{"formula": "a shorted capacitor of wurtzite Zn0.67Mg0.33O (0001) between Pt(111) electrodes", "case": "8 cation planes thick, ordered alloy with zigzag chains of the rarer cation, fcc Pt strained to fit the film, abrupt single-domain model, at the interface that the polarization points away from", "xc": "r²SCAN+rVV10", "remark": "not checked against measurements", "Mg(film)–Pt(electrode) contacts per unit interface area [per nm²]": 11.0, "minimum d(Mg–Pt) across the interface (film Mg, electrode Pt) [Å]": 3.14, "mean interfacial bond length between film Mg and electrode Pt [Å]": 3.14}